First-principles data

compound; space group; theory; adsorption energy of whole CO2 in r2SCAN [eV]
CuAsTe (100) surface; Pnma, No. 62; r2SCAN; -0.13